Simulation summary

1. tetragonal MgPd5Ag4 [P4/mmm], (110)-oriented surface, t_film = 6.7 Å: HISS theoretical energy gap 0.0 eV
2. tetragonal LuCuCoP2 [I-4m2]: DFT-PBEsol B_0 161 GPa
3. Mg4PtSi2 [R-3m], (11-20) surface, 8.8 Å film: optB88-vdW E_vac − E_F 3.7 eV
4. tetragonal InGa4As2Sb3 [I-4m2], (100)-oriented surface, t_film = 8.5 Å: DFT (r2SCAN) mean nearest-neighbor separation 2.552 Å, distance between the top and bottom atomic planes of the slab 7.302 Å, separation of the closest pair of atoms 2.426 Å